Relaxed structures from a DFT study of P on Si's site next to a vacancy of Si in SiC (F-43m)

They can include metastable forms and reference structures, such as a clean host or a free molecule. Learned potentials proposed many of the starting structures, and made any amorphous part.

A periodic cell (C128PSi126, net moment 3 μB), relaxed in r2SCAN:
255
Lattice="-8.7134 8.7134 8.7134 8.7134 -8.7134 8.7134 8.7134 8.7134 -8.7134" pbc="T T T"
Si 8.708 8.715 -8.708
C 7.619 7.625 -7.62
Si 8.712 6.537 -6.535
Si 6.531 8.714 -6.532
C 7.623 5.446 -5.447
C 5.443 7.624 -5.444
Si 4.352 4.353 -4.353
Si 6.532 6.534 -4.356
Si 10.89 6.535 -4.358
Si 4.355 8.714 -4.355
C 3.262 3.27 -3.262
C 5.444 5.443 -3.268
C 9.802 5.445 -3.271
C 3.265 7.624 -3.266
C 7.622 7.623 -3.268
C 5.444 9.804 -3.268
C 3.269 11.987 -3.27
Si 6.531 4.349 -2.182
Si 2.175 4.358 -2.176
Si 10.888 4.355 -2.18
Si 4.355 6.534 -2.177
Si 8.711 6.533 -2.18
Si 2.178 8.717 -2.179
Si 6.532 8.714 -2.18
Si 4.357 10.897 -2.181
Si 2.18 13.077 -2.181
C 3.261 1.094 -1.082
C 7.633 1.086 -1.078
C 16.334 1.091 -1.086
C 1.084 3.272 -1.085
C 5.441 3.275 -1.081
C 9.8 3.265 -1.092
C 14.156 3.267 -1.091
C 3.263 5.449 -1.086
C 7.623 5.442 -1.093
C 11.978 5.444 -1.092
C 1.084 7.627 -1.085
C 5.444 7.623 -1.09
C 9.8 7.622 -1.091
C 3.268 9.805 -1.091
C 7.62 9.802 -1.093
C 1.09 11.982 -1.09
C 3.27 14.152 -1.08
C 1.077 16.34 -1.078
Si 8.717 -0.001 0.006
Si 13.068 0 0
Si 2.174 2.181 0.003
Si 6.533 2.178 -0.001
Si 10.889 2.179 0
Si 15.245 2.179 0.001
Si -0.005 4.358 0.004
Si 4.354 4.36 0.004
Si 8.711 4.355 -0.001
Si 13.066 4.354 -0.002
Si 2.177 6.538 0.002
Si 6.533 6.533 -0.002
Si 10.888 6.533 -0.002
Si 0.007 8.73 -0.008
Si 4.358 8.714 -0.001
Si 8.707 8.712 -0.004
Si 2.183 10.896 -0.004
Si 0.003 13.075 -0.003
C 3.266 -1.089 1.089
C 7.626 -1.091 1.092
C 11.981 -1.09 1.09
C 1.085 1.091 1.093
C 5.443 1.09 1.089
C 9.806 1.089 1.093
C 14.156 1.09 1.09
C -1.092 3.269 1.092
C 3.262 3.273 1.092
C 7.623 3.268 1.09
C 11.979 3.268 1.089
C 5.444 5.448 1.092
C 9.801 5.446 1.088
C 1.079 5.457 1.091
C 3.267 7.626 1.09
C 7.621 7.622 1.087
C -1.111 7.668 1.11
C 1.093 9.804 1.086
C 5.446 9.803 1.088
C -1.089 11.982 1.088
C 3.268 11.978 1.092
C 1.088 14.159 1.09
Si 8.714 -2.181 2.18
Si 13.069 -2.179 2.18
Si 2.177 0.001 2.177
Si 6.534 0 2.177
Si 10.893 0 2.181
Si -0.002 2.179 2.181
Si 4.354 2.179 2.177
Si 8.715 2.181 2.178
Si 13.069 2.181 2.179
Si -2.181 4.361 2.18
Si 2.174 4.36 2.182
Si 6.534 4.357 2.178
Si 10.897 4.365 2.177
Si -0.003 6.534 2.195
Si 4.357 6.536 2.18
Si 8.711 6.535 2.178
P -2.192 8.699 2.192
Si 2.182 8.713 2.179
Si 6.536 8.714 2.179
Si 0 10.891 2.161
Si 4.358 10.891 2.18
Si -2.18 13.073 2.179
Si 2.175 13.067 2.176
C -3.153 7.6 3.153
C -1.124 9.764 3.226
C 7.621 -3.265 3.269
C 11.98 -3.27 3.269
C 1.088 -1.088 3.268
C 5.443 -1.089 3.267
C 9.803 -1.09 3.269
C -1.091 1.09 3.27
C 3.266 1.089 3.268
C 7.624 1.09 3.267
C 11.981 1.09 3.269
C -3.269 3.271 3.268
C 1.09 3.267 3.27
C 5.444 3.267 3.267
C 9.806 3.272 3.266
C -1.085 5.442 3.274
C 3.267 5.447 3.269
C 7.621 5.445 3.267
C 1.089 7.625 3.269
C 5.445 7.624 3.269
C 9.797 7.622 3.265
C 3.267 9.801 3.268
C -3.266 11.982 3.265
C 1.079 11.97 3.265
C 3.263 14.156 3.267
Si 8.709 -4.353 4.359
Si 6.532 -2.177 4.355
Si 10.89 -2.18 4.358
Si -0.001 0 4.358
Si 4.355 0 4.355
Si 8.714 0.001 4.355
Si -2.18 2.181 4.357
Si 2.179 2.177 4.358
Si 6.533 2.177 4.355
Si 10.894 2.183 4.355
Si -4.355 4.368 4.354
Si 0.001 4.354 4.36
Si 4.357 4.355 4.358
Si 8.71 4.356 4.355
Si 2.18 6.532 4.361
Si 6.536 6.534 4.359
Si -2.182 6.562 4.352
Si -0.004 8.696 4.36
Si 4.358 8.713 4.358
Si -2.203 10.882 4.351
Si 2.176 10.889 4.355
Si -0.001 13.071 4.354
Si 4.355 13.069 4.356
C 5.443 -3.267 5.446
C 9.799 -3.265 5.45
C 3.266 -1.089 5.446
C 7.623 -1.088 5.446
C 1.091 1.089 5.45
C 5.444 1.088 5.446
C 9.803 1.091 5.444
C -1.089 3.268 5.447
C 3.269 3.265 5.449
C 7.621 3.265 5.445
C 1.091 5.444 5.449
C 5.445 5.443 5.449
C 9.793 5.438 5.443
C -3.265 5.461 5.435
C 3.267 7.625 5.446
C 7.624 7.625 5.447
C 1.078 9.801 5.436
C 5.445 9.803 5.446
C -1.083 11.977 5.432
C 3.263 11.979 5.444
C 7.621 -5.441 5.451
C -1.086 7.622 5.45
C -5.558 7.519 5.557
C -3.168 9.9 5.552
Si 8.71 -6.533 6.539
Si 6.531 -4.354 6.538
Si 4.352 -2.181 6.532
Si 8.711 -2.176 6.535
Si 2.179 -0.002 6.539
Si 6.534 0 6.531
Si -0.001 2.179 6.537
Si 4.358 2.175 6.537
Si 8.716 2.183 6.529
Si -2.178 4.365 6.529
Si 2.179 4.355 6.538
Si 6.537 4.354 6.538
Si -4.35 6.542 6.533
Si 0.001 6.532 6.538
Si 4.357 6.535 6.536
Si 8.716 6.537 6.535
Si -6.537 8.726 6.537
Si -2.182 8.706 6.537
Si 2.174 8.711 6.534
Si 6.536 8.714 6.536
Si -4.37 10.887 6.535
Si -0.007 10.888 6.535
Si 4.354 10.89 6.533
C 7.622 -3.257 7.634
C 5.444 -1.089 7.623
C 3.277 1.088 7.635
C 7.626 1.091 7.62
C -3.267 3.272 7.621
C 1.091 3.265 7.626
C 5.448 3.257 7.634
C -1.088 5.446 7.626
C 3.27 5.445 7.624
C 7.622 5.446 7.625
C -3.265 7.622 7.629
C 1.09 7.622 7.626
C 5.445 7.625 7.625
C 3.263 9.803 7.622
Si 6.518 -2.18 8.716
Si 4.352 -0.017 8.717
Si -2.179 2.181 8.711
Si 2.178 2.175 8.72
Si 6.552 2.177 8.712
Si -4.356 4.356 8.716
Si 0 4.355 8.715
Si 4.359 4.358 8.714
Si -6.535 6.537 8.71
Si -2.179 6.535 8.715
Si 2.18 6.533 8.715
Si 6.534 6.537 8.715
Si -4.359 8.714 8.71
C 5.439 -3.271 9.798
C 3.262 -1.091 9.799
C 1.078 1.086 9.794
C 5.487 1.05 9.837
C -1.091 3.268 9.803
C 3.281 3.263 9.796
C -3.267 5.445 9.805
C 1.092 5.442 9.804
C 5.446 5.446 9.803
Si 4.361 -2.151 10.895
Si 2.176 -0.008 10.895
Si 0.001 2.178 10.893
Si 4.362 2.169 10.915
Si 2.181 4.349 10.895
Si -2.179 4.357 10.892
Si -4.359 6.534 10.89
C 3.161 1.187 11.881
C 3.278 -3.253 11.977
C -1.09 1.09 11.983
C -3.268 3.267 11.982
C 1.08 3.275 11.985
Si 2.18 -2.172 13.063
Si 0.003 0.001 13.072
Si -2.178 2.179 13.072
Si 2.178 2.174 13.083
C 1.082 1.094 14.166

A periodic cell (C128PSi126, charge -1, net moment 2 μB), relaxed in r2SCAN:
255
Lattice="-8.7134 8.7134 8.7134 8.7134 -8.7134 8.7134 8.7134 8.7134 -8.7134" pbc="T T T"
C 7.625 7.669 -7.625
Si 6.521 8.725 -6.521
C 7.621 5.454 -5.45
C 5.441 7.627 -5.442
C 9.801 7.623 -5.444
C 7.618 9.804 -5.439
Si 8.714 4.358 -4.359
Si 6.533 6.537 -4.355
Si 4.351 8.716 -4.352
Si 8.712 8.713 -4.355
C 7.626 3.272 -3.271
C 11.983 3.265 -3.264
C 5.447 5.449 -3.269
C 9.803 5.447 -3.267
C 3.265 7.623 -3.266
C 7.623 7.626 -3.266
C 5.441 9.805 -3.264
C 3.262 11.989 -3.263
Si 8.71 2.179 -2.179
Si 2.181 4.346 -2.182
Si 6.538 4.361 -2.179
Si 10.892 4.355 -2.177
Si 4.355 6.532 -2.178
Si 8.715 6.537 -2.176
Si 2.177 8.715 -2.178
Si 6.532 8.715 -2.176
Si 4.351 10.9 -2.176
Si 2.173 13.091 -2.174
C 7.623 1.09 -1.09
C 11.979 1.087 -1.089
C 1.087 3.265 -1.087
C 5.458 3.278 -1.096
C 9.801 3.267 -1.089
C 14.169 3.254 -1.085
C 3.265 5.442 -1.09
C 7.627 5.45 -1.09
C 1.09 7.623 -1.091
C 5.443 7.623 -1.089
C 3.265 9.804 -1.089
C 7.621 9.804 -1.088
C 1.088 11.985 -1.088
C 3.374 1.184 -1.01
C 0.956 16.306 -0.957
Si 8.709 0.001 0.001
Si 13.067 -0.001 0.001
Si 2.175 2.15 -0.036
Si 6.529 2.178 -0.001
Si 10.889 2.178 0.001
Si 15.252 2.168 0.015
Si 4.353 4.344 -0.004
Si 0.002 4.352 -0.003
Si 8.712 4.358 0.002
Si 13.073 4.352 0.004
Si 2.178 6.531 -0.001
Si 6.533 6.533 0.001
Si 0.002 8.714 -0.003
Si 4.353 8.714 -0.001
Si 2.176 10.897 -0.001
Si -0.003 13.077 0.002
P 0.021 17.374 -0.022
C 3.266 -1.09 1.089
C 7.625 -1.091 1.092
C 11.979 -1.088 1.09
C 1.045 1.042 1.054
C 5.454 1.084 1.097
C 9.8 1.091 1.092
C 14.151 1.091 1.095
C -1.091 3.265 1.09
C 3.25 3.259 1.093
C 7.624 3.268 1.09
C 11.977 3.266 1.088
C 1.087 5.444 1.089
C 5.441 5.441 1.089
C 9.801 5.445 1.088
C -1.084 7.625 1.083
C 3.266 7.623 1.089
C 7.621 7.622 1.088
C 1.091 9.804 1.089
C 5.441 9.802 1.086
C -1.091 11.98 1.09
C 3.267 11.983 1.091
C 1.092 14.146 1.105
Si 8.712 -2.181 2.18
Si 13.068 -2.176 2.18
Si 2.178 -0.018 2.169
Si 6.536 0 2.181
Si 10.888 0.001 2.181
Si -0.015 2.168 2.174
Si 4.354 2.173 2.169
Si 8.712 2.183 2.184
Si 13.064 2.183 2.183
Si -2.182 4.358 2.181
Si 2.175 4.352 2.175
Si 6.534 4.356 2.18
Si 10.891 4.36 2.182
Si -0.002 6.534 2.177
Si 4.355 6.532 2.179
Si 8.715 6.538 2.182
Si -2.174 8.713 2.173
Si 2.179 8.713 2.179
Si 6.532 8.713 2.176
Si 0 10.892 2.179
Si 4.357 10.894 2.178
Si -2.178 13.07 2.177
Si 2.175 13.067 2.182
Si 0.008 15.246 2.174
C 3.268 -3.27 3.27
C 7.623 -3.272 3.272
C 11.982 -3.265 3.266
C 5.445 -1.092 3.269
C 9.802 -1.09 3.27
C 3.256 1.087 3.258
C 7.626 1.089 3.272
C 11.977 1.092 3.271
C -3.271 3.269 3.27
C 1.084 3.254 3.257
C 5.442 3.265 3.266
C 9.799 3.275 3.274
C -1.09 5.445 3.267
C 3.263 5.444 3.267
C 7.623 5.447 3.268
C 11.974 5.442 3.263
C -3.253 7.631 3.252
C 1.088 7.624 3.267
C 5.444 7.622 3.268
C 9.8 7.623 3.262
C -1.086 9.804 3.264
C 3.27 9.802 3.271
C 7.616 9.797 3.259
C -3.265 11.984 3.264
C 1.091 11.976 3.274
Si 4.358 -4.358 4.358
Si 2.18 -2.181 4.357
Si 6.534 -2.181 4.358
Si 10.89 -2.182 4.358
Si 4.353 -0.002 4.352
Si 8.714 0.001 4.36
Si -2.184 2.183 4.363
Si 2.175 2.174 4.353
Si 6.535 2.18 4.356
Si 10.889 2.187 4.362
Si -4.362 4.369 4.361
Si -0.005 4.352 4.353
Si 4.355 4.355 4.355
Si 8.716 4.374 4.371
Si -2.188 6.538 4.357
Si 2.176 6.534 4.356
Si 6.539 6.536 4.361
Si -4.365 8.716 4.365
Si -0.004 8.713 4.357
Si 4.361 8.711 4.36
Si -2.178 10.891 4.355
Si 2.178 10.889 4.36
Si -4.357 13.069 4.356
C 9.802 -3.272 5.447
C 3.267 -1.09 5.447
C 7.624 -1.091 5.447
C 1.088 1.087 5.447
C 5.442 1.089 5.443
C 9.802 1.091 5.448
C -1.089 3.266 5.449
C 3.263 3.265 5.443
C 7.622 3.269 5.446
C 1.087 5.442 5.443
C 5.442 5.444 5.444
C -5.351 7.558 5.35
C -1.09 7.624 5.445
C 3.266 7.624 5.446
C 7.624 7.623 5.447
C -3.258 9.808 5.437
C 1.088 9.801 5.447
C -5.44 11.985 5.439
C 7.62 -5.455 5.462
C 5.445 -3.27 5.45
C -3.263 5.442 5.452
C 9.798 5.469 5.464
C 5.455 9.8 5.457
Si 6.537 -4.361 6.538
Si 4.357 -2.179 6.537
Si 8.714 -2.182 6.535
Si 2.178 -0.001 6.537
Si 6.534 0 6.534
Si -0.001 2.178 6.537
Si 4.352 2.176 6.535
Si 8.713 2.184 6.536
Si -2.182 4.36 6.535
Si 2.176 4.355 6.534
Si 6.531 4.354 6.538
Si -0.005 6.534 6.533
Si 4.355 6.533 6.533
Si -4.381 6.565 6.531
Si -2.187 8.715 6.533
Si 2.176 8.712 6.535
Si 6.543 8.696 6.535
Si -4.36 10.881 6.525
Si 4.359 10.887 6.538
Si 8.723 6.575 6.573
C 3.27 -3.271 7.626
C 7.624 -3.27 7.626
C 1.09 -1.089 7.625
C 5.446 -1.089 7.625
C 3.265 1.087 7.625
C 7.624 1.09 7.622
C -3.275 3.275 7.627
C 1.089 3.267 7.625
C 5.439 3.263 7.622
C -1.089 5.445 7.626
C 3.266 5.447 7.623
C 7.608 5.432 7.62
C -5.465 5.469 7.628
C -3.263 7.623 7.626
C 1.087 7.625 7.623
C 5.443 7.623 7.625
C 7.659 9.755 7.668
Si 2.18 -2.179 8.718
Si 6.536 -2.179 8.714
Si -0.001 0.001 8.717
Si 4.356 -0.001 8.717
Si -2.184 2.183 8.714
Si 2.178 2.179 8.716
Si 6.534 2.179 8.713
Si -4.372 4.374 8.71
Si -0.002 4.358 8.714
Si 4.358 4.358 8.712
Si -2.182 6.538 8.711
Si 2.175 6.537 8.712
Si 6.538 6.532 8.704
Si -6.574 6.575 8.703
Si -4.367 8.71 8.696
C 5.446 -3.269 9.802
C 3.267 -1.089 9.803
C 1.089 1.09 9.803
C 5.448 1.09 9.799
C -1.091 3.268 9.802
C 3.271 3.272 9.8
C -3.269 5.447 9.804
C 1.089 5.45 9.799
C 5.45 5.454 9.805
Si 4.356 -2.176 10.9
Si 2.18 0.001 10.899
Si 0 2.178 10.897
Si 4.358 2.178 10.891
Si -2.181 4.356 10.892
Si 2.178 4.361 10.888
Si -4.362 6.536 10.887
C 3.275 1.095 11.971
C -3.267 3.265 11.984
C 1.095 3.278 11.968
Si 2.181 -2.148 13.093
Si 0.017 -0.004 13.08
Si -2.17 2.173 13.072
Si 2.188 2.168 13.073
Si 0.003 4.344 13.073
C 1.009 1.184 14.052
Si 0.036 2.15 15.251
